Calculated properties

* stibnite Sb₂S₃, Tiᵢ defect: r2SCAN+rVV10 (remark: the guest may have taken a host atom's site; this charge state isn't settled) Bader charge of the Ti atom in charge state 0 1.76 e, Bader charge of the Ti atom in charge state -2 1.75 e